Simulation summary

At the transition-state theory on optB88-vdW//r2SCAN+rVV10 level, the reaction imidazole → N2C3H3* + H* (by N-H scission) on bare Ru(0001) (1.01 nm² cell, gas at 10 Pa) (remark: r2SCAN+rVV10 missed its lab check on sticking probabilities; assumes that the H is carried off; with estimated vibrations) shows a log10(net TOF / s⁻¹) at 150 °C, without competing reactions of 4.5, a log10(net TOF / s⁻¹) at 250 °C, without competing reactions of 4.4, a log10(net TOF / s⁻¹) at 350 °C, without competing reactions of 4.4 and a log10(net TOF / s⁻¹) at 450 °C, without competing reactions of 4.3. At the transition-state theory on rev-vdW-DF2//r2SCAN+rVV10 level, the reaction [C6H5O3P]H* + HfCl4 → [C6H5O3P]HfCl3* + HCl at a full inhibitor layer of phenylphosphonic acid (bound by PhPO3H2 + OH* → PC6H5O3* + H* + H2O; 3.3 per nm²), less one molecule per cell, on amorphous HfO2 with 6.7 OH per nm² (1.19 nm² cell, gas at 10 Pa) (remark: not checked against measurements; one patch of a glass that a learned potential made; with estimated vibrations) shows an Arrhenius parameter Ea for the rate constant from the adsorbed state at 250 °C of 0.64 eV, a log10[k(250 °C)/s⁻¹] for the adsorbed precursor state reacting of 6.9, a log10 of the reverse rate constant in s⁻¹ at 250 °C of 10.6 and a base-10 logarithm of the reactive sticking coefficient, 250 °C of 0.0. At the transition-state theory on optB88-vdW//r2SCAN+rVV10 level, the reaction Mo(MeCp)(CO)2(NO) → O* + C8H7MoNO2* (Mo(MeCp)(CO)2(NO) = dicarbonyl(methylcyclopentadienyl)(nitrosyl)molybdenum) at a full inhibitor layer of aniline (bound by aniline → C6H6N* + ½ H2; 2.7 per nm²), less one molecule per cell, on bare (110) face of tungsten (at a gas pressure of 10 Pa, in a 1.48 nm² simulation cell) (remark: not checked against measurements; an upper limit; with estimated vibrations) shows a base-10 logarithm of the reactive sticking coefficient, 250 °C of 0.0. At the transition-state theory on rev-vdW-DF2//r2SCAN+rVV10 level, the reaction LaCp3 → C15H14La* + H* (by C-H scission, on the surface's metal atoms; LaCp3 = tris(cyclopentadienyl)lanthanum) at a full inhibitor layer of aniline (bound by aniline → C6H6N* + ½ H2; 4.5 per nm²) on clean (100) surface of TiN (at a gas pressure of 10 Pa, in a 1.78 nm² simulation cell) (remark: not checked against measurements; assumes that the H is carried off; its electronic state is in doubt; other bonds change too; with estimated vibrations) shows a log10(net TOF / s⁻¹) at 150 °C, without competing reactions of -28.8, a log10(net TOF / s⁻¹) at 250 °C, without competing reactions of -23.5 and a log10(net TOF / s⁻¹) at 350 °C, without competing reactions of -19.9.